crystal; symmetry; theory; DOS near EF (about ±0.2 eV) [states/eV per atom]
tetragonal copper thallium selenide (Cu2TlSe2); I4/mmm; vdW-DF-cx; 0.505